Calculated properties

[r²SCAN] Sc2GeTe (P4/nmm, No. 129): ΔEf = -1.09 eV atom⁻¹
[r²SCAN] Ba5Tl3O (P4/nmm, No. 129): bulk modulus = 22 GPa
[r2SCAN+D4] K2HgO2 (I4/mmm, No. 139), (110) surface plane: ionization potential (IP) = 4.27 eV
[HSE] Zn4GaAlAs2Se4 (P2, No. 3), carriers: holes: HSE06 hole effective mass along the lightest direction = 0.54 m0, largest eigenvalue of the HSE06 hole effective mass tensor = 0.81 m0, assured valence-band density of states effective mass at the HSE06 level = 0.66 m0, valence-band Nv*K* at the HSE06 level = 1.0, assured hole Fermi surface complexity factor (HSE06) = 1.0, minimum same-k energy spacing between the topmost valence band and the next near the valence band maximum in HSE06 = 0.03 eV